Calculated properties

Calculations on an O atom (of a hydroxyl; neighbours Zn at 2.00 Å (which has 4 O), Ga at 2.17 Å (5 O), In at 2.17 Å (5 O); H at 0.977 Å; 0.98 Å from the defect) at interstitial H (charge -1; as a hydroxyl; nearest metals Zn at 2.3 Å, In at 2.6 Å, In at 2.7 Å, In at 2.8 Å and Ga at 2.9 Å) in amorphous InGaZnO4 of low density (4.75 g/cm³) with r2SCAN ΔSCF (remark: a learned potential made the glass; metals trap two of the electrons, and in HSE06 such forms are almost never as stable as charge +1; includes a lasting rearrangement of the glass; without the cell's charged background, about 0.2 eV higher per unit of positive charge) yield an O 1s binding energy relative to the average for oxygen in the defect-free film of 1.29 eV.